Compound & Space group & System & Theory & Remark & Result \\
\hline
molybdenum phosphide (MoP) & No. 187 & Re in solid solution, rich limits from the elemental reference phases or the onset of spontaneous vacancy formation, neglecting secondary compound phases & r2SCAN & not checked against measurements & equilibrium activation energy for diffusion by the interstitial mechanism, relative to its most stable site (Mo-rich limit) 7.42 eV; equilibrium activation energy for diffusion by the interstitial mechanism, relative to its most stable site (P-rich limit) 8.83 eV \\
erbium-doped HfO$_{2}$, antipolar orthorhombic phase (Pbca), 6.25% of cation sites doped, 1.56% of oxygen sites vacant as compensation & - & epitaxially strained to the (001) plane of the polar phase at 0% biaxial strain, in its own lowest-energy orientation, single Hf$_{30}$Er$_{2}$O$_{63}$ SQS & HSE06 on r2SCAN+rVV10 geometries & not checked against measurements & relative energy with respect to the ferroelectric Pca2_1 film -10.9 meV per formula unit \\
the reaction MoH2Cp2* → MoHCp2* + H* on Si-terminated tetragonal MoSi2(112) precovered with 4.8 I per nm² & - & 1.65 nm² cell & RPBE//rev-vdW-DF2 & the surface itself rearranges; the layer rearranges into a higher form than its reference, and a lower one may exist; any barrier to entering the layer is left out & energy of the activated complex relative to the reactant in the gas phase 2.64 eV \\
amorphous phase of In-Ga-Zn-O with 1:3:2 cation stoichiometry & - & Ga atom (neighbours O at 1.78, 1.83, 1.84 and 1.96 Å; nearest metal Ga at 2.79 Å; 3.25 Å from the defect) at an O vacancy (charge +2; the missing O was bonded to 3 Ga; nearest metals Ga at 1.9 Å, Ga at 2.1 Å, Ga at 2.4 Å, Ga at 3.3 Å and Ga at 3.3 Å) & LAK ΔSCF on r2SCAN geometries & not checked against measurements; a learned potential made the glass; includes a lasting rearrangement of the glass; without the cell's charged background, about 0.2 eV higher per unit of positive charge & Ga 2p core-level shift (CLS) from the mean Ga binding energy in the pristine film 0.59 eV \\
amorphous In-Ga-O with In:Ga = 1:2 & - & O atom (neighbours Ga at 1.86 Å (which has 4 O), Ga at 1.87 Å (5 O), Ga at 1.91 Å (4 O); 3.06 Å from the defect) at an O vacancy (charge +2; the missing O was bonded to 2 Ga; nearest metals Ga at 1.9 Å, Ga at 2.7 Å, Ga at 2.8 Å, In at 2.8 Å and Ga at 3.1 Å) & r2SCAN with a full core hole & such values missed their lab check; a learned potential made the glass & O K-edge onset energy relative to that of the same atom in the defect-free cell 0.16 eV; ΔE$_{centroid}$ (O K-edge XAS, relative to the same atom without the defect) 0.37 eV \\
am-In$_{2}$O$_{3}$ & - & O atom (bonded to 4 In at 2.15 to 2.42 Å), no defects, quench #6 & r2SCAN with semicore states & such values missed their lab check; a learned potential made the glass & C_Q (e²qQ/h) of ¹⁷O 4.18 MHz \\
ordered Mg$_{0.75}$Cd$_{0.25}$Te & No. 215 & substitutional Ge impurity at the Cd site, ordered structure, atoms exchanged with the bulk elements & r2SCAN+rVV10 with HSE06 band edges & not checked against measurements & formation energy (E$_{F}$ = E$_{g}$/2) 1.83 eV; preferred defect charge q with the electron chemical potential at mid-gap 0.00 e \\
adsorbate-free Rh(111) & - & band of the antisymmetric C-H stretch of CH3 bonded to C (mixed with the symmetric C-H stretch of CH2 bonded to C and Rh; the 2nd highest in wavenumber of 3 such; one mode per cell) at the reacting site after the step ZnEt2 → ZnEt* + Et*, lateral cell size 1.0 nm² & r2SCAN+rVV10 & such values missed their lab check in r2SCAN+rVV10; the product may have lower forms & harmonic frequency ω 2994 cm^-1; ν$_{anh}$ (Morse estimate) 2854 cm^-1; harmonic frequency of the deuterated isotopologue (D replacing H) 2209 cm^-1 \\